Computed values

Fe2GePY in I4mm; v2-sregTM; theoretical band-gap energy 0.00 eV
LaSi2Zn in P21/m; DFT-HSE06; theoretical band-gap energy 0.00 eV